Simulation summary

Task: estimate the DD-PBE0 on HSE06 geometries result for Al at the La position paired with an interstitial H atom (Al_La–H_i) in A-La2O3 (charge 0, spin 1/2, about C1 symmetry, nucleus: O with 4 La at 2.33 to 2.39 Å, 2.39 Å from the atom with the most spin) (remark: this charge is never the stable one; the cell is far too small for this state).
Answer: isotropic part of the ¹⁷O hyperfine tensor -2.10 MHz, ¹⁷O dipolar hyperfine coupling T (A∥ = a_iso + 2T) -4.02 MHz, nuclear quadrupole coupling constant of ¹⁷O 0.91 MHz and Voronoi spin population of the atom 0.076 electrons

Task: estimate the HSE06 hybrid DFT result for Al at the Si position paired with S at the O position (AlSi–SO) in alpha-quartz SiO2 (charge 0, spin 1/2, about C1 symmetry, nucleus: O with 1 Si at 1.59 Å and 1 Al at 1.71 Å, 2.85 Å from the atom with the most spin).
Answer: ¹⁷O A-tensor eigenvalue of smallest magnitude -5.59 MHz, ¹⁷O A-tensor eigenvalue of intermediate magnitude -5.64 MHz, oxygen-17 hyperfine interaction tensor eigenvalue farthest from zero -27.9 MHz and core-polarisation term of the isotropic ¹⁷O HFCC 5.84 MHz

Task: estimate the r2SCAN+rVV10 result for the reaction Y-O + NH3 → Y-NH2 + H-O of one molecule with one Y-O bond in Y2Si2O7 glass (for a single typical 2.3 Å bond, target Y 7-fold coordinated by O, leaving O 4-fold by Y at 98°, 105° and 125° to the bond) (remark: a learned potential made the glass; the attacked bond doesn't fully break).
Answer: calculated transition-state band gap at Γ 4.42 eV and calculated HOMO–LUMO gap of the product cell at Γ 3.96 eV

Q: What does binary-encounter-Bethe (BEB) theory on G0W0 levels//ωB97X-D3(BJ) give for gaseous HfCl(OH) (name: chloro(hydroxo)hafnium) (remark: not checked against measurements; the spin-orbit correction may lower a closed shell slightly too much)?
A: The k_iz (Maxwellian, T_e = 2 eV) is 1.1e-15 m³/s, the k_iz (Maxwellian, T_e = 3 eV) is 5.6e-15 m³/s, the k_iz (Maxwellian, T_e = 5 eV) is 2.5e-14 m³/s and the k_iz (Maxwellian, T_e = 10 eV) is 9.9e-14 m³/s.

Task: estimate the B2GP-PLYP-D3(BJ)//ωB97X-D3(BJ) result for gaseous SnF(hmds) (name: (bis(trimethylsilyl)amido)fluorotin) (remark: not checked against measurements).
Answer: vertical ionisation energy (VIE) 8.90 eV, adiabatic IP 8.12 eV, electron affinity (vertical) 0.63 eV, adiabatic electron affinity 1.00 eV and vertical electron detachment energy of the anion 1.37 eV

Q: What does LAK with a full core hole on r2SCAN geometries give for an O atom (neighbours Ga at 1.86 Å (which has 5 O), Ga at 1.86 Å (4 O), Ga at 1.89 Å (5 O)) in Ga2O3 in the amorphous phase (pristine structure from quench run 8, 1 eV line broadening, absolute energy scale set by the measured peak of ZnO) (remark: not checked against measurements; a learned potential made the glass)?
A: The O K-edge σ_abs at peak 1 of 3 is 1.18 Mb, the absolute height of the 2nd of 3 peaks in the oxygen K-edge absorption spectrum is 0.98 Mb and the O K-edge XAS peak height (absolute cross section, 3rd of 3 peaks) is 0.80 Mb.

Q: What does r2SCAN on HSE06 geometries give for N on O's site next to a vacancy of Al in theta-Al2O3 (C2/m) (charge -1, spin 1/2, on the Al site with 4 O at a mean 1.77 Å and the O site with 3 Al at a mean 1.79 Å, about C1 symmetry, nucleus: Al with 5 O at 1.82 to 1.97 Å and 1 N at 2.02 Å, part of the defect, 2.02 Å from the atom with the most spin) (remark: this charge is never the stable one)?
A: The Voronoi spin population of the atom is -0.001 electrons.

Task: estimate the r2SCAN+rVV10 result for the reaction YH* + 2 F* → Y vacancy + YHF2(g) at a top Y atom (originally bonded to 3 O and 3 F) on F-terminated bixbyite Y2O3(111) (3.1 F nm⁻²) (1.94 nm² surface cell) (remark: not checked against measurements).
Answer: energy change on desorption of the etch product 8.66 eV

Task: estimate the r2SCAN meta-GGA result for an O atom (bonded to 2 In and 1 Zn; to 3 In and 1 Zn without the defect; 3.92 Å from the defect) at an O vacancy (charge +2; the missing O was bonded to 2 In and 1 Ga; nearest metals In at 2.0 Å, Ga at 2.1 Å, Ga at 2.5 Å, In at 2.7 Å and Ga at 3.3 Å) in amorphous phase of InGaZnO4 (3 K/ps quench) (remark: such values missed their lab check; a learned potential made the glass; the sign means little, as η is near 1).
Answer: ¹⁷O quadrupole coupling constant (C_Q) -3.32 MHz and electric field gradient asymmetry parameter 0.95

Task: estimate the r2SCAN meta-GGA result for a free-standing 1.94 nm diameter [110] nanowire of NiAl (Pm-3m) (102 atoms per repeat, as Al51Ni51, 300 K, current along the wire) (remark: not checked against measurements).
Answer: conductance in the ballistic limit (Fermi energy shifted by -0.2 eV) 22.3 G₀, conductance in the ballistic limit (Fermi energy shifted by -0.1 eV) 22.9 G₀, conductance in the ballistic limit (Fermi energy shifted by +0.1 eV) 21.5 G₀ and conductance in the ballistic limit (Fermi energy shifted by +0.2 eV) 23.1 G₀

Q: What does RPBE on rescaled rev-vdW-DF2 geometries give for an interstitial chlorine impurity just beneath the (111) face of rhodium (most stable subsurface site at depths of 2.15 to 4.3 Å, 1.8 Cl per nm²) (remark: the same calculation in rev-vdW-DF2 missed its lab check on pure metals; metastable, as a structure with a displaced host atom lies over 1 eV lower)?
A: The ΔE_abs(Cl) vs. HCl(g) − ½ H2(g) (< 0 exothermic) is 6.39 eV and the E − E(Cl on surface) is 7.19 eV.

Task: estimate the rev-vdW-DF2 result for the band of the bend of SH bonded to Hf and Zn (the 4th highest in wavenumber of 4 such; one mode per cell) at the reacting site after the step S-H* + HfCl4 → S-HfCl3* + HCl on zinc-blende ZnS(110), with one H2S for each top Zn, a third of them split into SH and H (1.2 nm² cell) (remark: not checked against measurements; the product may have lower forms; less sure, as it couples to atoms that were held).
Answer: out-of-plane IR intensity per cell 0.4 km/mol

Q: What does rev-vdW-DF2 give for an ordered monolayer of the alkyne C20H38 (R-C≡CH → RCC* + ½ H2, R = octadecyl) on (111) face of bare silver (remark: this kind of calculation missed its lab check)?
A: The optimal packing density among 3.97, 4.63 and 5.56 (lowest energy per molecule) is 5.56 molecules/nm².

Task: estimate the r2SCAN meta-GGA result for a Ga atom (bonded to 4 O; 3.26 Å from the defect) at an O vacancy holding two H (charge 0; as two H on metals; the missing O was bonded to 3 Ga; nearest metals Ga at 1.9 Å, Ga at 2.3 Å, Ga at 2.4 Å, Ga at 2.9 Å and Ga at 3.0 Å) in a-InGaO (In:Ga = 1:2) (remark: not checked against measurements; a learned potential made the glass; with the core hole its sign may differ).
Answer: Ga 1s XPS binding energy shift (initial-state approximation) referenced to the mean of all Ga sites in the defect-free film -0.20 eV and initial-state contribution to the Ga 1s binding energy shift, referenced to the same atom with no defect present 0.06 eV

Task: estimate the DD-PBE0 on HSE06 geometries result for Au at the Al position (AuAl) in w-AlN (charge +2, spin 1, about C3v symmetry, nucleus: N with 4 Al at 1.91 to 2.13 Å, 3.03 Å from the atom with the most spin).
Answer: isotropic ¹⁴N hfcc 0.70 MHz, ¹⁴N dipolar HFCC A_dip (A∥ = A_iso + 2A_dip) 0.17 MHz, ¹⁴N NQCC 2.47 MHz and Voronoi spin population of the atom 0.024 electrons

Task: estimate the harmonic transition-state theory on rev-vdW-DF2 result for the reaction Ni(CH2CHCH2)(Cp)* → Ni(cyclo[CCHCHCHCH])(CH2CHCH2)* + H* on Si-terminated NiSi2(111) precovered with 5.2 CH2CHCH2 per nm² (surface cell area 1.15 nm²) (remark: this method missed its lab check on clean surfaces' barriers; the layer has a lower arrangement that the search missed; the saddle has no imaginary mode on a rigid slab; the surface itself rearranges; counts from the reactant's rearranged layer; the search may have missed a lower arrangement of the layer; a lower path may have been missed; may be too fast, as any rise to the separated fragments isn't counted).
Answer: log10(reaction probability per collision from the gas) at 300 °C, site blocking by the layer ignored -22.5